DFT results

RPBE predicts that AlAs (F-43m) (in uniaxial strain normal to (110), lateral lattice held) has a true axial stress σ_t under 1.2% tensile strain of 1.44 GPa, a true axial stress σ_t under 3% tensile strain of 3.42 GPa, a true axial stress σ_t under 6% tensile strain of 6.32 GPa, a true axial stress σ_t under 9% tensile strain of 8.70 GPa, a true axial stress σ_t under 12% tensile strain of 10.6 GPa and a true axial stress σ_t under 15% tensile strain of 12.0 GPa.